DFT results

formula & space group & case & functional & remark & result \\
\hline
reaction Rh(C2H4)2Cp(g) + 9 O2(g) → Rh(s) + 9 CO2(g) + 13/2 H2(g) & - & - & ωB97M-V with measured sublimation enthalpies & this method missed its lab check & 298 K reaction enthalpy -38.38 eV \\
gas-phase ion-pair formation e⁻ + GeH2(SMe2) → GeH(SMe2)⁺ + H⁻ + e⁻ & - & - & CCSD(T)//ωB97X-D3(BJ) & not checked against measurements & thermodynamic threshold (T = 0 K) 8.53 eV \\
pristine TiN(100) & - & reaction MoOF4 → MoOF3* + F* at a full inhibitor layer of acetylacetone (enol) (bound by Hacac → C5H7O2* + ½ H2; 3.4 per nm²), supercell area of 1.78 nm² & rev-vdW-DF2//r²SCAN+rVV10 & not checked against measurements & TS energy relative to separated reactants 0.35 eV; E$_{TS}$(inhibited) − E$_{TS}$(uninhibited), each at its best site 3.60 eV; reaction energy before product desorption, relative to the separated reactants -1.05 eV \\
clean Ru(0001) surface & - & reaction [C3H8N]* + Hf(NMe2)4 → NMe2* + [C3H8N]Hf(NMe2)3* (Hf(NMe2)4 = tetrakis(dimethylamido)hafnium) at a full inhibitor layer of trimethylamine (bound by NMe3 → C3H8N* + ½ H2; 3.2 per nm²), less one molecule per cell,, supercell area of 1.57 nm² & r²SCAN+rVV10 & not checked against measurements; from a constrained structure, not a true saddle & TS energy relative to separated reactants -0.12 eV; surface reaction barrier starting from the adsorbed state 0.97 eV \\
cubic ZnS & No. 216 & slip by 1/2[1-10] on (111), shuffle-set slip & HSE06 on r²SCAN geometries & not checked against measurements & γ$_{us}$ (normal and lateral relaxation) 839 mJ/m² \\
gas-phase dissociative ionization e⁻ + TaF5(NMe3) → TaF5 + NMe3⁺ + 2 e⁻ & - & - & PBE0-D3(BJ)//ωB97X-D3(BJ) & not checked against measurements & thermodynamic threshold (T = 0 K) 8.89 eV \\
alpha-quartz SiO$_{2}$ & No. 154 & Si-site Mg next to H at an interstitial site (Mg$_{\mathrm{Si}}$–H$_{\mathrm{i}}$), total spin moment of 1 μB in the 0 charge state and 0 μB in the -1 charge state & HISS & one vibration describes it poorly; the carrier changes its orbital on the way; such barriers missed their lab check, and real ones can be far lower & Marcus hole-capture barrier, q = -1 0.12 eV \\
amorphous Al2O3 with 7.2 OH per nm² & - & reaction O-H* + AlMe3 → O-AlMe2* + CH4 (AlMe3 = trimethylaluminium) at a full inhibitor layer of acetic acid (bound by AcOH + OH* → C2H3O2* + H2O; 5.4 per nm²), 1.11 nm² cell & optB88-vdW//r²SCAN+rVV10 & not checked against measurements; one patch of a glass that a learned potential made; the reference layer relaxed to a lower form; the slab has a lower form & reaction energy before product desorption, relative to the separated reactants -0.38 eV; reaction energy from the separated reactants to the separated products -1.89 eV \\
threefold-coordinated Ge with two Si and one Ge neighbours and an unpaired dangling bond, near SiO$_{2}$ on relaxed Si$_{0.5}$Ge$_{0.5}$(001) & - & 0.5 Å into the Si0.5Ge0.5 from interface 2, total charge 0, reaction: Ge• + H2 → Ge-H + H & HSE06 + transition-state theory with a kT/h prefactor & one path at one site in one model; the released atom ends up bonded, not free; this method missed its lab check & base-10 logarithm of the reverse rate constant (s⁻¹) including zero-point energy at 125 °C 1.2; base-10 logarithm of the reverse rate constant (s⁻¹) including zero-point energy at 400 °C 6.2 \\
amorphous In-Ga oxide (In:Ga = 1:1) & - & In atom (bonded to 5 O; 2.62 Å from the defect) at interstitial H (charge -1; as a hydroxyl; nearest metals In at 2.6 Å, In at 2.7 Å, Ga at 2.8 Å, In at 2.8 Å and In at 3.0 Å) & r2SCAN & not checked against measurements; a learned potential made the glass; the structure isn't a minimum in HSE06; metals trap two of the electrons, and in HSE06 such forms are almost never as stable as charge +1; includes a lasting rearrangement of the glass; without the cell's charged background, about 0.2 eV higher per unit of positive charge; with the core hole its sign may differ & initial-state ΔBE(In 1s) vs. the In mean in the defect-free film 0.37 eV; change in the atom's initial-state In 1s binding energy on introducing the defect 0.40 eV \\
polar dissociation of an isolated WH$_{2}$F$_{4}$ molecule to WHF$_{4}$⁺ and H⁻ by electron impact & - & - & B2GP-PLYP-D3(BJ)//ωB97X-D3(BJ) & not checked against measurements & thermodynamic threshold (T = 0 K) 10.42 eV \\
Ge(100)-(2×1):H,OH (one of each per dimer, OH at the same end of every dimer in a row) & - & band of the Ge-H stretch of GeH bonded to three Ge (one mode per cell) at the reacting site before the step O-H* + Hf(NMe2)4 → O-Hf(NMe2)3* + HNMe2, simulation cell of 1.3 nm² & PBEsol & not checked against measurements & infrared intensity I$_{⊥}$ (per cell, field perpendicular to the surface plane) 17 km/mol \\
attack of HF on Si(OH)$_{3}$-OTi(OH)$_{3}$ (a cluster representing titanium silicate) that breaks the Si–O bond in water & - & extra explicit waters: 3, etchant: 1 M, mechanism: associative & ωB97M-V/SMD//B3LYP-D4 & this method missed its lab check; the metal has fewer neighbors than in many solids, so may react far more easily than its film; the metal may hold too few waters; forms with a further bridge, which can be much lower, were left out & Gibbs free energy barrier at 25 °C (largest rise from the reactants or any preceding minimum) 49.0 kJ mol⁻¹; log10 of the Eyring rate constant per bond (s⁻¹) at 25 °C and 1 M etchant 4.2 \\
4H-SiC & P63mc & B on Si's site next to a vacancy of C, on the hexagonal site of C and the quasi-cubic site of Si, net spin 0 μB at charge +1 and 1 μB at charge 0, in a metastable form at charge +1 & HISS & - & configuration-coordinate difference ΔQ between the q = +1 and q = 0 equilibrium geometries 1.57 amu^½ Å; maximum displacement of any atom between the q = +1 and q = 0 geometries 0.17 Å \\
hydrogen interstitial near the heterointerface of an amorphous Al$_{2}$O$_{3}$ film on amorphous InGa$_{3}$Zn$_{2}$O$_{8}$ & - & d = 6.4 Å from interface 1 into a-InGa$_{3}$Zn$_{2}$O$_{8}$, bonding: 1 O (q = +1), 2 Zn (q = -1) & HSE06 & one site in one model; shallow levels aren't counted & stable defect charge from VBM to CBM of amorphous InGa$_{3}$Zn$_{2}$O$_{8}$ 1 e \\
V_O in a-InGaZnO$_{4}$ (cooling rate 3 K/ps) & - & 168-atom model no. 6, E$_{F}$ = E$_{CBM}$, chemical potential from ½O$_{2}$ & HISS & a learned potential made the glass; not checked against measurements & formation energy at the most stable site in charge state +2 3.03 eV; formation energy at the most stable site in charge state 0 3.06 eV \\
bare Si(100), with buckled dimers (p(2×2)) & - & C atom (bonded to 2 H and O, and to Si of the surface) of intact adsorbed HCHO, coverage 0.85 per nm² & r²SCAN ΔSCF on r²SCAN+rVV10 geometries & not checked against measurements & C 1s CLS (reference: C bonded to 2 H and O in HCHO gas) -4.47 eV; initial-state part of the C 1s shift (relative to C bonded to 2 H and O in gaseous HCHO) -0.88 eV; final-state (screening) part of the C 1s shift (relative to C bonded to 2 H and O in gaseous HCHO) -3.59 eV \\
the reaction CHNH2* → CNH2* + H* on Si-terminated hexagonal MoSi2(10-11) & - & - & harmonic transition-state theory on rev-vdW-DF2 & this method missed its lab check on barriers & lg(k$_{fwd}$/s⁻¹) at 200 °C 7.8; lg(k$_{fwd}$/s⁻¹) at 300 °C 8.9; lg(k$_{fwd}$/s⁻¹) at 400 °C 9.7; log10 of the reverse rate constant in s⁻¹ at 300 °C, per site at unit coverages 7.6 \\
gaseous WSCl3 & - & name: trichlorosulfidotungsten & binary-encounter-Bethe (BEB) theory on Hartree-Fock orbitals with an ωB97M-V threshold & not checked against measurements; Hartree-Fock's electronic state may differ from DFT's & maximum total ionisation cross section by electron impact 16.2 Å²; electron impact energy at maximum σ$_{ion}$ 71 eV \\
single layer of SnS-type GeS & - & with +4% strain applied along armchair at constant zigzag lattice parameter, initialized polar and then relaxed & PBEsol & not checked against measurements & armchair component of the 2D stress (tension taken as positive) 0.80 N/m; 2D normal stress along the zigzag axis (tension positive, compression negative) 0.98 N/m \\
amorphous Ta2O5 with 4.7 OH per nm² & - & reaction [C2H5O]* + MoCl5 → Cl* + [C2H5O]MoCl4 at a full inhibitor layer of ethanol (bound by EtOH + OH* → C2H5O* + H2O; 4.7 per nm²), less one molecule per cell,, 1.27 nm² cell, gas at 10 Pa & transition-state theory on r²SCAN+rVV10 & not checked against measurements; from a constrained structure, not a true saddle; one patch of a glass that a learned potential made; the slab has a lower form; the top may be a constrained point on the way into the layer; with estimated vibrations & Arrhenius E$_{a}$ of the reaction from the adsorbed state at 400 °C 0.80 eV; log10 A (s⁻¹), reaction from the adsorbed state, 400 °C 12.5; log10[k(400 °C)/s⁻¹] for the adsorbed precursor state reacting 6.5; decadic logarithm of the reaction probability per incident molecule at 400 °C -2.7 \\
amorphous HfO$_{2}$ surface with an F coverage of 6.7 nm⁻² & - & reaction Hf(C2H5)3* + F* → Hf vacancy + HfF(C2H5)3(g) at a top Hf atom (originally bonded to 5 F and 1 O), cell area 1.19 nm² & HSE06-D3(BJ)//r²SCAN+rVV10 & not checked against measurements; one patch of a glass that a learned potential made; the surface is metastable, as it has a lower form & energy change on desorption of the etch product 3.69 eV \\
surface reaction Mo(NH$_{2}$)(OH)(ads) → Mo(H$_{2}$O)(NH)(ads) on Mo/N-terminated β-Mo$_{2}$N(001) & - & - & RPBE//rev-vdW-DF2 & this method puts whole depositions too far uphill; the program warned about an electronic state & energy of reaction with all species adsorbed separately 1.50 eV \\
a-InGaZnO (In:Ga:Zn = 5:1:6) & - & In atom (bonded to 6 O at 2.14 to 2.32 Å), defect-free quenched configuration #4 & HSE06 on r²SCAN geometries & such values missed their lab check, which had only other elements; a learned potential made the glass & C_Q (e²qQ/h) of ¹¹⁵In -182 MHz \\